Computed values

monoclinic HfO<sub>2</sub> (0 1 0), 10.3-Å-thick slab by LDA => surface energy 3.04 J/m2
rhombohedral TaCu (11-20) in R-3m, 9.7-Å-thick slab by PET-MAD-S 1.6 (machine-learned potential) => surface energy 1.98 J/m2
HfZrNbN3 in P3m1, (11-20) surface, 9.5 Å film by PBEsol => surface energy 2.72 J/m2
monoclinic Ag<sub>2</sub>CO<sub>3</sub> (0 0 1) in P2<sub>1</sub>/m, 15.0-Å-thick slab by PW91 (remark: doubtful: it includes the strain energy of another functional's geometry) => surface energy 0.44 J/m2
SnSiO4 in Cmmm, (010) surface, 9.7 Å film by SevenNet-l3i5 (machine-learned potential) => surface energy 1.22 J/m2
delta-Al3Ni2 in P-3m1, (10-10) surface, 10.5 Å film by EAM (force field) => surface energy 1.95 J/m2
rock-salt VC in Fm-3m, (001) surface, 4.1 Å film by SevenNet-0 (machine-learned potential) => surface energy 1.52 J/m2; vs experiment: VC (Fm-3m): mean surface energy = 1.35 J/m²
tetragonal LaSbTe (1 0 0) in P4/nmm, 6.5-Å-thick slab by PBE (remark: doubtful: it includes the strain energy of another functional's geometry) => surface energy 0.85 J/m2
α-LiAlO<sub>2</sub> (11-20) in R-3m, 4.2-Å-thick slab by PBEsol (remark: doubtful: it includes the strain energy of another functional's geometry) => surface energy 2.32 J/m2
chlorargyrite (AgCl), (0 0 1) surface plane, 11.2-Å-thick slab by PBEsol => surface energy 0.25 J/m2
monoclinic CoGe (1 1 0) in C2/m, 7.1-Å-thick slab by PBE => surface energy 1.46 J/m2
zinc blende BN (1 1 0), 6.4-Å-thick slab by PBEsol (remark: doubtful: it includes the strain energy of another functional's geometry) => surface energy 3.15 J/m2
trigonal PtSTe (11-20) in P3m1, 9.6-Å-thick slab by PBE => surface energy 0.76 J/m2
orthorhombic ZrSSe (1 1 0) in Imma, 8.0-Å-thick slab by r2SCAN => surface energy 0.52 J/m2
orthorhombic In<sub>3</sub>P<sub>2</sub>As (0 1 0) in Imm2, 19.2-Å-thick slab by PBE => surface energy 0.59 J/m2
monoclinic Zn<sub>5</sub>S<sub>3</sub>Se<sub>2</sub> (1 0 0) in C2, 8.6-Å-thick slab by LDA (remark: doubtful: it includes the strain energy of another functional's geometry) => surface energy 1.05 J/m2
tetragonal SrTiO<sub>3</sub> (1 0 0), 8.2-Å-thick slab by PBEsol => surface energy 1.15 J/m2
trigonal K<sub>3</sub>BrI<sub>2</sub> (10-10) in P-3m1, 4.3-Å-thick slab by PBE => surface energy 0.19 J/m2
rhombohedral CdSnP<sub>2</sub> (11-20) in R3m, 4.2-Å-thick slab by vdW-DF-C09 (remark: doubtful: it includes the strain energy of another functional's geometry) => surface energy 0.63 J/m2
MgZnO2 in Pmmn, (100) surface, 6.1 Å film by PBE (remark: doubtful: the cells may differ in a second way, such as a distortion that only some of them made, so their differences needn't come from the stated change) => surface energy 0.97 J/m2
Ca2P in R-3m, (11-20) surface, 18.7 Å film by PET-MAD-S 1.6 (machine-learned potential) => surface energy 0.82 J/m2
trigonal InGaAlAs<sub>3</sub> (11-20) in P3m1, 6.3-Å-thick slab by LDA (remark: doubtful: it includes the strain energy of another functional's geometry) => surface energy 0.80 J/m2
AlH3 in Pnnm, (010) surface, 11.0 Å film by PBE (remark: doubtful: it includes the strain energy of another functional's geometry) => surface energy 0.46 J/m2
TlSe-type TlInS<sub>2</sub> (1 0 0), 15.5-Å-thick slab by PET-OMAD-S (machine-learned potential) => surface energy 0.18 J/m2
t-ZrO<sub>2</sub> (1 0 0), 3.6-Å-thick slab by PBEsol (remark: doubtful: it includes the strain energy of another functional's geometry) => surface energy 0.92 J/m2; vs experiment: ZrO2 (tetragonal, P42/nmc): mean surface energy = 0.9 J/m² (nanostructure, surface enthalpy, nanocrystalline samples, area from XRD crystallite size, oxide melt solution calorimetry)
monoclinic SnSi<sub>2</sub>CGe<sub>2</sub> (0 1 0) in Cm, 5.5-Å-thick slab by PBE => surface energy 0.81 J/m2
hexagonal KSr<sub>2</sub>AsI<sub>2</sub> (11-20) in P-6m2, 4.5-Å-thick slab by PBEsol => surface energy 0.31 J/m2
GaAlN2 in R3m, (11-20) surface, 9.4 Å film by PBEsol => surface energy 2.18 J/m2
WC-type MoP (11-20), 8.0-Å-thick slab by PET-OMat-S (machine-learned potential) => surface energy 2.29 J/m2
In3GaP4 in R3m, (11-20) surface, 6.1 Å film by PET-OMat-S (machine-learned potential) => surface energy 0.62 J/m2
rhombohedral PbMgSe<sub>2</sub> (11-20) in R-3m, 4.1-Å-thick slab by PBEsol => surface energy 0.30 J/m2
trigonal Ga<sub>2</sub>AsSb (11-20) in P3m1, 10.6-Å-thick slab by PBE+D3(BJ) (remark: doubtful: it includes the strain energy of another functional's geometry) => surface energy 0.58 J/m2